First-principles data

MoPd8 (I4/mmm), +0.75% biaxial strain in the (001) plane / r²SCAN / volume: 14.9 Å³ per atom
VTi3S4Te4 (No. 156) / HSE / magnetic moment: 0.14 μB per atom
V5CoSi2 (P-4m2), +1.2% uniaxial strain along [110] / r²SCAN / volume: 12.4 Å³ per atom
L10 MnGa / PET-OMat-S (machine-learned potential) (remark: not the ground state; doubtful: it relaxed to a cell whose proportions differ from the given one's by over 8%) / volume: 13.5 Å³ per atom
PbMgSe2 (No. 59) / HSE (remark: doubtful) / onset of strong absorption (10 per μm): 2.150 eV / extinction coefficient at 589 nm: 0.278
Sn3GeTe4 (No. 69) / GGA-PBEsol / energy relative to the P2/c order: 6.741 meV/atom
SrPd5Ga2 (No. 71), +2.4% biaxial strain parallel to (100), zero out-of-plane strain / SOGGA11 / density of states within about 0.2 eV of the Fermi level: 0.311 states/eV per atom
Ga2Al4N3P3 (No. 156) / r2SCAN+SOC / volume: 15.1 Å³ per atom